Calculated properties

Crystal, Case, Method, Remark, Result
α-cristobalite SiO2(101) with 4.9 F atoms per nm², "ligand transfer F* + Si(CH3)3(NMe2) → NMe2* + SiF(CH3)3, which hands NMe2 to a top Si atom (originally bonded to 3 O and 1 F), 1.63 nm² cell", HSE06-D3(BJ)//r²SCAN+rVV10, r2SCAN+rVV10 missed its lab check on barriers, "activation barrier (from the adsorbed state) 1.21 eV; transition-state energy (relative to the separated reactants) 0.71 eV; reverse barrier (from the adsorbed products) 1.60 eV; overall barrier (largest rise from any state to a later one, desorption included) 1.21 eV"
otherwise Cl-covered Si(001)-2×1, "reaction Si3H8(g) → SiH(SiH3)2* + H* (dissociative adsorption) at the two atoms of one dimer (bare Si and bare Si), 2.36 nm² cell", HSE06-D3(BJ)//r²SCAN+rVV10 with a ωB97M-V cluster correction, r2SCAN+rVV10 missed its lab check on barriers, activation barrier (from the adsorbed state) 0.39 eV; transition-state energy (relative to the separated reactants) -0.52 eV; reverse barrier 2.13 eV; overall barrier (largest rise from any state to a later one) 0.39 eV